Computed values

PBEsol on HSE06 geometries gives Hf on La's site next to N on O's site in hexagonal La2O3 [P-3m1] (charge +1, spin 1/2, on the O site with 6 La at a mean 2.73 Å, about C1 symmetry, nucleus: Hf with 5 O at 2.04 to 2.19 Å and 1 N at 2.32 Å, part of the defect, 2.32 Å from the atom with the most spin) (remark: this charge is never the stable one; the isotropic part lacks core polarization) a ¹⁷⁷Hf isotropic hyperfine parameter a_iso of -16.7 MHz and a dipolar ¹⁷⁷Hf hyperfine coupling constant T (A∥ = a_iso + 2T) of 0.60 MHz.

r²SCAN gives In at the Σ5 (001) twist boundary in body-centred cubic Mo (Mo substitutional site, 1.7 Å off the boundary plane, 1 solute/0.99 nm²) (remark: this method missed its lab check) a segregation energy ΔE_seg from a bulk Mo substitutional site (negative if bound) of -0.60 eV.

HSE06 gives a complex of substitutional Ga and a Mn interstitial in Si (charge 0, spin 2, about Cs symmetry, nucleus: Si with 3 Si at 2.35 to 2.39 Å, 1 Ga at 2.47 Å and 1 Mn at 2.70 Å, 2.7 Å from the atom with the most spin, mean of 2 alike) (remark: the isotropic part lacks core polarization) an eigenvalue of A(²⁹Si) closest to zero of -4.25 MHz, an intermediate-magnitude principal value of the ²⁹Si hyperfine tensor of -4.83 MHz and a ²⁹Si principal hyperfine coupling constant of largest magnitude of -10.0 MHz.

CCSD(T)//ωB97X-D3(BJ) gives the gas-phase proton-transfer reaction HfH₂(CH₃O)₂ + H₂ → HfH₃(CH₃O) + CH₃OH (remark: the same calculation in ωB97M-V missed its lab check on transition metals' reaction enthalpies) a ΔrH(298 K) of 203.5 kJ mol⁻¹.

RPBE + harmonic transition-state theory on rescaled rev-vdW-DF2 geometries and vibrations gives inward diffusion of O at the Si/Ti-terminated TiSi(210) surface (axes b < c < a, the most weakly bound atom of an adsorbed layer of 10.3 O atoms/nm² (10 per cell), with the others left on the surface, from its most stable site on the surface to that up to 2.15 Å deep) (remark: not checked against measurements) a log₁₀[k(200 °C)/s⁻¹] of 6.0, a log₁₀[k(300 °C)/s⁻¹] of 7.3 and a log₁₀[k(400 °C)/s⁻¹] of 8.1.

HSE06 predicts that Cd on Ti's site in tetragonal SrTiO3 [I4/mcm] (charge -1, spin 1/2, about C1 symmetry, nucleus: Cd with 6 O at 2.14 to 2.22 Å, part of the defect, 4.38 Å from the atom with the most spin) (remark: this charge is never the stable one; some of the distortion may be the host's own) has a spin density integrated over the atom's Voronoi cell of 0.027 electrons, a s-projected spin magnetization within the atom's PAW sphere of -0.002 electrons, a l = 1 component of the spin population in the atom's PAW sphere of 0.003 electrons, a Nd↑ − Nd↓ in the atom's PAW sphere of 0.027 electrons and a Nf↑ − Nf↓ in the atom's PAW sphere of 0.001 electrons.

HSE06 ΔSCF on r2SCAN+rVV10 geometries predicts that a C atom (in C6H13O3V; bonded to 3 H and C; C-C 1.49 Å; one of 2 alike) of the adsorbed product of the step O-VO(OiPr)2* + H → O-VO(OiPr)(OCMe2)* + H2 (earlier: VO(OiPr)3 binds at O-H and loses OiPr as iPrOH) on low-cristobalite SiO₂ (101) facet terminated by single silanols at 4.9/nm² (0.61 nm⁻² coverage) (remark: not checked against measurements; the product may have lower forms; less sure, as electrons probably drifted into a level that the hole pulls down) has a core-level C 1s binding-energy shift (relative to C bonded to 3 H and C in gaseous VO(OiPr)3) of 0.73 eV.

rev-vdW-DF2 predicts that the reaction Al(N(CH3)2)3* → Al(N(CH3)2)2* + N(CH3)2* on Al/Ni-terminated NiAl(110) precovered with 3.0 (EtCp) per nm² (surface cell area 1.64 nm²) (remark: the layer rearranges into a higher form than its reference, and a lower one may exist) has a TS Al···N distance (bond cleavage) of 3.31 Å, an absolute value of the transition-state imaginary frequency, frozen slab of 85 cm⁻¹, a net atomic Bader charges summed over the adsorbate in the transition state of -0.45 e and a ΔZPE‡ (forward) of 0.04 eV.

r2SCAN with semicore states gives a Ga atom (bonded to 4 O at 1.82 to 1.85 Å) in amorphous Ga₂O₃ (melt-quench model no. 6, without defects) (remark: such values missed their lab check; a learned potential made the glass) a ⁷¹Ga C_Q of -18.0 MHz.

HISS + transition-state theory with a kT/h prefactor predicts that a threefold-coordinated Si atom with one dangling bond and three O neighbours, near the interface between SiO₂ and Si(001) (3.1 Å into the amorphous SiO2 from interface 1, total charge 0, reaction: Si• + NH3 → Si-NH2 + H) (remark: one path at one site in one model; the bonds that change differ from those named; the products have a lower arrangement; not checked against measurements) has a log10 of the backward rate constant in s⁻¹, including ZPE correction, at 125 °C of 6.6 and a log10 of the backward rate constant in s⁻¹, including ZPE correction, at 400 °C of 9.4.

RPBE//rev-vdW-DF2 gives the reaction CH3CH2I* → C2H5* + I* on Ir(111) precovered with 1.9 hfac per nm² (1.61 nm² cell, hfac: hexafluoroacetylacetonate) (remark: further bonds break past the saddle) an Ea of the reverse step, with the products adsorbed apart as the reference of 1.30 eV.

HSE06 on r2SCAN geometries predicts that an O atom (bonded to 1 Ga and 2 Zn; 2.70 Å from the defect) at an O vacancy (charge +2; the missing O was bonded to 1 In and 2 Ga; nearest metals Ga at 2.0 Å, In at 2.6 Å, Zn at 2.8 Å, Ga at 2.8 Å and Ga at 3.2 Å) in amorphous InGaZnO4 of low density (5.24 g/cm³) (remark: such values missed their lab check; a learned potential made the glass; includes a lasting rearrangement of the glass) has a C_Q (e²qQ/h) of ¹⁷O of 5.40 MHz.

optB88-vdW//rev-vdW-DF2 gives SiH₂I₂* dissociation to SiH₂I* + I* on the (111) face of Si-terminated CoSi₂ carrying 1.8 PF₃ per nm² (surface cell area 1.12 nm²) (remark: the same calculation in rev-vdW-DF2 missed its lab check on clean surfaces' barriers; any barrier to entering the layer is left out) an apparent activation energy relative to the gas-phase reactant of -0.15 eV.

HSE06//r2SCAN+rVV10 gives germanium (111), monolayer hydrogen-terminated (one H per top Ge atom), after 7.2 H per nm² are replaced by fluorine (1.25 nm² surface cell) (remark: r2SCAN+rVV10 missed its lab check on level shifts) a VBM of the upper half of the slab vs. vacuum of -7.56 eV and a local LUMO energy in the slab's upper half (vacuum level as zero) of -6.49 eV.

r2SCAN+rVV10 gives O₂ on unpassivated, bare Ni(100) (molecularly adsorbed at 1.04 per nm²) (remark: this method missed its lab check; at best metastable, as a reacted form is lower in r2SCAN+rVV10) an E_ads (negative for stable adsorption) of -1.15 eV.

ωB97M-V//r2SCAN+rVV10 predicts that β-Si₃N₄(0001) with 6.0 Cl and 6.0 NH per nm² and adsorbed HBr (molecularly adsorbed at 0.67 per nm²) (remark: not checked against measurements) has an E_ads (negative for stable adsorption) of -0.17 eV.

r²SCAN predicts that Ag [Fm3̄m, no. 225] (shear plane (111), shear direction [11̄0], remaining stresses zero) has a strain perpendicular to the slip plane at a shear strain of 17.5% of 0.9 %.

r2SCAN molecular dynamics predicts that the recoil ejection of O from the surface of TiN(100), initially bare, with N swapped for 2 O at 11.2 nm⁻² (O sitting 0.08 Å below the top atom, 2-fold coordinated to substrate Ti, one run after a 11.31 eV kick straight out along the normal, lateral cell area 0.71 nm², 0 K) has a kinetic energy of O along the surface normal at t = 56.5 fs of 0.99 eV and a kinetic energy of O along the surface normal at t = 72.25 fs of 0.73 eV.

HSE06-D3(BJ) on r2SCAN+rVV10 geometries predicts that a bilayer of GaSe-type Ga2SSe (Se-Ga-Ga-S from the bottom) on SnS2 in AbC CbbC stacking (site letters run upward, cations lowercase and anions uppercase, layers constrained to equal in-plane lattice constants) (remark: not checked against measurements; sensitive to the layer spacing, which this method didn't relax) has an energy relative to AbC AccA stacking of 107.04 meV per unit cell.

HSE06 predicts that Co on Si's site in 3C-SiC [F-43m] (3C polytype, charge -1, spin 2, about D2d symmetry, nucleus: C with 4 Si at 1.87 to 1.89 Å, 4.77 Å from the atom with the most spin, mean of 8 alike) has an isotropic HFCC for ¹³C of 2.38 MHz, a dipolar ¹³C hyperfine coupling constant T (A∥ = a_iso + 2T) of 0.49 MHz, a spin density integrated over the atom's Voronoi cell of 0.014 electrons, a s-projected spin magnetization within the atom's PAW sphere of 0.002 electrons and a l = 1 component of the spin population in the atom's PAW sphere of 0.008 electrons.

r²SCAN predicts that a Zn atom (bonded to 4 O; 2.59 Å from the defect) at interstitial H (charge +1; as a hydroxyl; nearest metals Zn at 2.6 Å, In at 2.7 Å, In at 3.0 Å, In at 3.0 Å and In at 3.0 Å) in amorphous indium gallium zinc oxide with an atomic ratio of In:Ga:Zn = 2:1:1 (remark: not checked against measurements; a learned potential made the glass; includes a lasting rearrangement of the glass; without the cell's charged background, about 0.2 eV higher per unit of positive charge; with the core hole its sign may differ) has a Zn 1s BE shift (initial state only) vs. mean Zn BE of the defect-free film of 0.09 eV and an initial-state contribution to the Zn 1s binding energy shift, referenced to the same atom with no defect present of 0.08 eV.

rev-vdW-DF2 predicts that an ordered monolayer of the phosphonic acid C11H26NO3P (R-PO(OH)2 → RPO3H* + H*, R = 11-aminoundecyl, H* on a surface anion) on uncoated rutile-phase SnO₂(110) (surface density 3.11 molecules per nm², 2 in each cell) (remark: sensitive to the slab's thickness; a proton has passed between the heads, so the equation gives their average form) has a number of gauche torsions along the tails, Ng of 0 per cell, an average number of bonds between adsorbate and surface, Nb of 1.5 per molecule and an avg. bond length, adsorbate O to substrate Sn of 2.09 Å.

r²SCAN predicts that an O atom (bonded to 3 In and 1 Ga; 3.96 Å from the defect) at an O vacancy holding two H (charge 0; as two H on metals; the missing O was bonded to 3 In and 1 Zn; nearest metals In at 2.1 Å, In at 2.1 Å, Zn at 2.3 Å, In at 2.5 Å and Zn at 2.9 Å) in amorphous In-Ga-Zn oxide (In:Ga:Zn = 3:1:1) (remark: such values missed their lab check; a learned potential made the glass) has a C_Q (e²qQ/h) of ¹⁷O of 1.80 MHz and an asymmetry parameter η of the electric field gradient tensor of 0.73.

rev-vdW-DF2 predicts that the reaction AlH3(N(CH3)3)* → AlH2(N(CH3)3)* + H* on Al-terminated Al3Ti(110) precovered with 6.4 I per nm² (1.4 nm² cell) (remark: this method missed its lab check on clean surfaces' barriers; the layer has a lower arrangement that the search missed; it binds differently on the clean surface) has a change in transition-state energy from the clean surface, with both energies relative to the gas of 0.33 eV.

rev-vdW-DF2//r2SCAN+rVV10 gives the reaction Br(g) → Br(surface) on Br-covered Rh(111) at a coverage of 5.4 Br atoms/nm², starting from the clean surface (0.75 nm² surface cell) (remark: r2SCAN+rVV10 missed its lab check; r2SCAN+rVV10's magnetism here may be an artefact) a mean ΔE_rxn from zero up to this coverage of -3.32 eV.

r²SCAN predicts that an O atom (bonded to 1 In and 3 Zn; 3.88 Å from the defect) at interstitial H (charge -1; as H on metal; nearest metals Zn at 1.6 Å, In at 1.9 Å, Zn at 2.4 Å, Zn at 3.1 Å and Zn at 3.4 Å) in amorphous In-Zn mixed oxide with a molar In-to-Zn ratio of 1:3 (remark: not checked against measurements; a learned potential made the glass; usually not the lowest form at this charge; without the cell's charged background, about 0.2 eV higher per unit of positive charge; with the core hole its sign may differ) has an O 1s BE shift (initial state only) vs. mean O BE of the defect-free film of 0.44 eV and an initial-state contribution to the O 1s binding energy shift, referenced to the same atom with no defect present of -0.01 eV.

DD-r2SCAN predicts that La on Hf's site next to a vacancy of O in monoclinic HfO2 [P21/c] (in its lowest form at each charge) (remark: not checked against measurements) has a lowest principal value of the elastic dipole tensor for q = +1, EF = E_VBM (positive = expansive) of 4.9 eV, a middle principal elastic dipole moment at charge +1, Fermi level at VBM (sign convention: positive expands the crystal) of 12.6 eV and a largest principal elastic dipole component, q = +1, Fermi level referenced to and set at the VBM (positive sign for lattice dilation) of 17.4 eV.

r²SCAN predicts that oxygen interstitial near the interface between monoclinic ZrO₂(001) and amorphous SiO₂ (2.4 Å into the monoclinic ZrO2 from interface 1, bonded to 1 O at charge +2, bonded to 1 Si + 1 Zr at charge -2) (remark: one site in one model; a metastable level in HSE06; the defect moves or rebonds away from this site; the same calculation in HSE06 missed its lab check) has a (+1/0) charge transition level above the VBM of monoclinic ZrO₂ of 0.45 eV, a (0/-1) charge transition level above the VBM of monoclinic ZrO₂ of 1.59 eV and a (-1/-2) charge transition level above the VBM of monoclinic ZrO₂ of 1.34 eV.

r²SCAN predicts that VAl₃ [I4/mmm, no. 139] (Strukturbericht D0_22) has a Bader charge of Al on the site beside 4 V and 8 Al of 0.13 e, a Bader charge of Al on the site with 8 Al and 4 V neighbors of -0.04 e and a QTAIM atomic charge of V surrounded by 12 Al of -0.05 e.

r2SCAN + T-matrix and Boltzmann transport gives a Co interstitial in GaAs (defect charge +1, spin moment 2 μB, concentration 1·10²⁰ cm⁻³, neglecting scattering by free electrons and holes) (remark: this method missed its lab check on dopants that give free carriers; the defect's scattering is probably a little low; leaves out scattering by the defect's spin or reorientation) a mean phonon-defect scattering rate at 0.5 THz (force-constant perturbation only) of 0.0057 ns⁻¹, a mean phonon-defect scattering rate at 1 THz (force-constant perturbation only) of 0.11 ns⁻¹, a mean phonon-defect scattering rate at 1.5 THz (force-constant perturbation only) of 0.99 ns⁻¹, a mean phonon-defect scattering rate at 2 THz (force-constant perturbation only) of 12 ns⁻¹, a mean phonon-defect scattering rate at 3 THz (force-constant perturbation only) of 19 ns⁻¹ and a mean phonon-defect scattering rate at 4 THz (force-constant perturbation only) of 7.5 ns⁻¹.

LAK on r2SCAN geometries predicts that an O atom (bonded to 3 In at 2.08 to 2.23 Å) in amorphous In₂O₃ (melt-quench model no. 7, without defects) (remark: such values missed their lab check; a learned potential made the glass) has a C_Q (e²qQ/h) of ¹⁷O of -3.32 MHz.

r2SCAN+rVV10 gives polar orthorhombic (Pca21) HfO₂ with Si on 6.25% of the cation sites and Ti on 6.25% of the cation sites (zero external stress, one special quasi-random Hf₂₈Si₂Ti₂O₆₄ cell, domain-wall-free switching with interchange of the spacer and polar layers) (remark: this method missed its lab check; the polar phase is strongly distorted; real films switch at far lower fields) an intrinsic switching field from the maximum slope of the energy path, forward of 7.0 MV/cm and a homogeneous-switching coercive field from the path's steepest slope, backward of 6.1 MV/cm.